DFT (r2SCAN) run on alpha-beryllium monoxide, Bi dopant on a Be site (Bi_Be) finished: nearest-neighbour Bi–O distance, charge state -3 = 2.14 Å, off-centre displacement of the Bi atom at charge -3 = 0.31 Å, nearest-neighbour Bi–O distance, charge state -4 = 2.35 Å, off-centre displacement of the Bi atom at charge -4 = 0.17 Å, nearest-neighbour Bi–O distance, charge state -5 = 2.51 Å, off-centre displacement of the Bi atom at charge -5 = 0.04 Å